Task: estimate the r2SCAN+D3(BJ) result for chalcopyrite lithium indium ditelluride.
Answer: G_VRH 11.90 GPa, VRH-averaged elastic modulus E 31.29 GPa, elastic stiffness coefficient c11 36.64 GPa, elastic stiffness coefficient c12 21.33 GPa and elastic stiffness coefficient c13 24.56 GPa